First-principles data

AgScTe2 (R-3m), temperature: 600, bands: hse06, carriers: electrons, doping: 19 by strained cells' levels (r2SCAN, without spin-orbit coupling) => electron DP constant 1.7 eV
ScInSe2 (R-3m), temperature: 600, bands: hse06, carriers: electrons, doping: 19 by strained cells' levels (r2SCAN, without spin-orbit coupling) => electron DP constant 1.6 eV
BeP2N4 (Fd-3m), temperature: 300, bands: hse06, carriers: electrons, doping: 19 by strained cells' levels (r2SCAN, without spin-orbit coupling) => electron DP constant 6.7 eV
rock salt zinc oxide, temperature: 300, bands: hse06, carriers: electrons, doping: 19 by strained cells' levels (r2SCAN, without spin-orbit coupling) => electron DP constant 6.9 eV
LuYCBr₂ (P3m1), temperature: 300, bands: hse06, carriers: electrons, doping: 19 by strained cells' levels (r2SCAN, without spin-orbit coupling) => electron DP constant 3.0 eV
CsLuCdTe₃ (Cmcm), temperature: 300, bands: hse06, carriers: electrons, doping: 19 by strained cells' levels (r2SCAN, without spin-orbit coupling) => electron DP constant 1.8 eV
Zn₃Al₂Te₆ (R3) by strained cells' levels (r2SCAN, without spin-orbit coupling) => electron DP constant 2.0 eV
hafnium(IV) nitride (Fd-3m), temperature: 300, bands: hse06, carriers: electrons, doping: 19 by strained cells' levels (r2SCAN, without spin-orbit coupling) => electron DP constant 4.1 eV